Calculated properties

1. GaInO4Zn in R3m, rhombohedral, Ga-site Er, in the growth that favours it most, with chemical potentials relative to the elements of -8.03 eV for Er and -3.76 eV for Ga: r2SCAN with HSE06 band edges (remark: the guest's 4f shell is frozen; not checked against measurements) formation energy with Fermi level at valence band top (charge 0) 1.12 eV, formation energy with Fermi level in mid gap 1.12 eV
2. hexagonal BN, N-site Br, in the growth that favours it most, with chemical potentials relative to the elements of -1.08 eV for Br and -2.81 eV for N: r2SCAN+rVV10 with HSE06 band edges (remark: not converged with the cell's size; an unsure finite-size correction; not checked against measurements) formation energy with Fermi level at valence band top (charge +2) 2.85 eV